Simulation summary

Task: estimate the DFT (PBEsol) result for Mg₂InO₂(BO₃) in P2/m, No. 10.
Answer: G-modulus 69 GPa and Young's modulus E 178 GPa

Q: What does a photodiode's simulation (drift-diffusion from r²SCAN and HSE06, with an input set by hand) give for rock-salt BaO in Fm-3m, No. 225 (wavelength: 248, thickness: 2000, diameter: 80, bias: 5, gap: HSE06, bands: semilocal, permittivity: 34) (remark: with an input set by hand)?
A: The photodiode 3 dB bandwidth is 2.01 GHz, the QE (λ = 248 nm) is 100 %, the efficiency-bandwidth product is 2.01 GHz and the J_sat is 429.5 A/cm².

Q: What does r2SCAN meta-GGA give for Mn₂ZrAl in Fm-3m, No. 225?
A: The net magnetization is 1.42 Bohr magnetons per atom.

Q: What does r²SCAN+rVV10 give for K2MgGeO4 in Pca21?
A: The mean atomic volume is 15.1 A^3/atom.